| Formula | Space group | Case | Functional | Remark | Result | lab value |
|---|---|---|---|---|---|---|
| alpha-anhydrous sodium tetraborate | - | - | vdW-DF-cx | - | calculated electronic band gap 4.71 eV | - |
| RbTbSe2 | R-3m | - | PBE0 | 4f levels left out | calculated minimum direct band gap 4.23 eV | - |
| aragonite CaCO3 | Pnma | on the r2SCAN structure | DFT-HSE06 | on the structure from r²SCAN, of the electrons alone, at long wavelengths | refractive index n 1.63; Δn 0.150 | refractive index 1.632 (aragonite, at 589 nm, mean over directions), size of the birefringence 0.156 (aragonite, at 589 nm) |
| perovskite KNiF3 | Pm-3m | - | optB86b-vdW | - | calculated minimum direct band gap 1.47 eV | band gap 6.2 eV (cubic perovskite, approximate value) |